Calculated properties

ωB97M-V/SMD//B3LYP-D4 with no outer waters gives [IrCl6]³⁻ dissolved in water (singlet with an octahedral ligand arrangement) a WBO(Ir–Cl) of 0.45.